First-principles data

hexagonal GaN(10-10)/MgS(100) by r²SCAN+rVV10 with HSE06 band edges -> valence offset (film less substrate) -0.0988 eV, conduction offset (film less substrate) -0.734 eV
vertical In2Se3-down/GaS heterostructure of monolayers by r²SCAN+rVV10 -> binding energy 11.9 meV/Å², spacing 3.54 Å, interface dipole 0.0276 eV
Im-3m W(110) on Fd-3m Gd2Sn2O7(110) by r²SCAN+rVV10 with HSE06 band edges (remark: this method failed a lab check: a barrier's change between two metals on one substrate; 4f levels left out) -> electron barrier 0.674 eV, hole barrier 3.88 eV
Ir4Be3Si in I4/mmm, (1 1 0)-oriented surface by r2SCAN meta-GGA -> surface energy 2.81 J/m²